crystal  symmetry  system  theory  remark  common logarithm of the vacancy content per matrix atom that puts half of the B in B–vacancy complexes at 100 °C  common logarithm of the vacancy content per matrix atom that puts half of the B in B–vacancy complexes at 400 °C  common logarithm of the vacancy content per matrix atom that puts half of the B in B–vacancy complexes at 800 °C
purple plague  Fm-3m  one B atom captured by the Au monovacancy  PBEsol on rescaled r²SCAN geometries  not checked against measurements; the lowest interstitial has a host atom off its site, which may take a high barrier to reach  -45.3  -25.0  -15.6
pentatitanium trisilicide  P63/mcm  one B atom captured by the Si monovacancy  r²SCAN+rVV10 on rescaled r²SCAN geometries  not checked against measurements  -26.2  -15.1  -10.0